Computed values

Compound & System & Functional & Remark & Minimum O–Al bond length [Å] & Longest O–Al bond [Å] & O–Ga bond length to the adsorbate [Å] \\
\hline
bare alpha-Al2O3 (0001) & surface O atom (bonded to 3 Al, and to Ga of the adsorbate; 0.1 Å below the adsorbate-free surface's top heavy atom) beside intact adsorbed GaEt3, at a coverage of 0.73/nm² & r2SCAN+rVV10 & at best metastable, as a reacted form is lower & 1.79 & 1.97 & 2.02 \\